{"formula": "Mg3N2", "sg": "P63/mmc", "xc": "the learned potential PET-MAD, at its own relaxed structure and not DFT's", "mean atomic volume of the MLFF-optimized structure [Å3/atom]": 12.42, "MLIP formation energy (MLIP-relaxed structures) [eV per atom]": -0.854, "MLIP energy above competing phases (MLIP-relaxed structures) [meV/atom]": 69, "measured": "Mg3N2 (Ia-3): formation enthalpy -460.66 kJ/mol (298 K)"}
{"formula": "Cu2NiWO5", "sg": "P-1", "xc": "r2SCAN+U", "formation energy from the elements [eV per atom]": -1.43}
{"formula": "Sr3Y2Si3", "sg": "Cmce", "xc": "r2SCAN meta-GGA", "remark": "the magnetic order is undecided", "magnetization M [μB/atom]": 0.10}
{"formula": "ZnNi2ZrO5", "sg": "P3", "xc": "r2SCAN+U", "maximum local magnetic moment [Bohr magnetons]": 1.67, "net magnetization [T]": 0.00, "energy gain of the FM state over the most stable alternative spin configuration [meV per magnetic atom]": -52}
{"formula": "LaAlZrO5", "sg": "Pna21", "xc": "the learned potential PET-MAD, at its own relaxed structure and not DFT's", "mean atomic volume of the MLFF-optimized structure [Å3/atom]": 15.00, "MLIP formation energy (MLIP-relaxed structures) [eV per atom]": -3.478, "MLIP energy above competing phases (MLIP-relaxed structures) [meV/atom]": 196}
{"formula": "Zn3Mo2N4", "sg": "R-3m", "xc": "r2SCAN meta-GGA", "formation energy from the elements [eV per atom]": -0.29}
{"formula": "MgAl2Se4", "sg": "P-3m1", "xc": "HSE06 hybrid DFT", "theoretical minimum vertical gap between the valence and conduction bands [eV]": 2.05, "theoretical fundamental gap including spin–orbit effects [eV]": 1.91}
{"formula": "Cu2HgSn2O4", "sg": "Pm", "xc": "PET-MAD, harmonic, on a structure that the potential relaxed and DFT didn't", "lowest zone-center optical phonon frequency (MLIP, imaginary shown as negative) [cm⁻¹]": -7, "highest zone-centre mode wavenumber from an ML force field neglecting LO/TO splitting [cm⁻¹]": 744, "lowest phonon frequency at cell-doubling wavevectors from a machine-learning potential (negative if imaginary) [cm⁻¹]": -46, "most negative phonon frequency (MLIP, 0 if no imaginary modes) [cm⁻¹]": -46, "MLIP maximum phonon frequency [cm⁻¹]": 756}
{"formula": "Sr2IrO5", "sg": "P21/c", "xc": "r2SCAN meta-GGA", "mean atomic volume [Å3/atom]": 13.6}
{"formula": "In3NbS6", "sg": "Cm", "xc": "r2SCAN+rVV10", "maximum local magnetic moment [Bohr magnetons]": 0.43, "net magnetization [T]": 0.00, "energy gain of the FM state over the most stable alternative spin configuration [meV per magnetic atom]": -2}
{"formula": "Hf2PNSe", "sg": "Pnma", "xc": "r2SCAN+rVV10", "magnetization M [μB/atom]": 0.00}
{"formula": "RbSb", "sg": "P212121", "xc": "r2SCAN+rVV10", "magnetization M [μB/atom]": 0.00}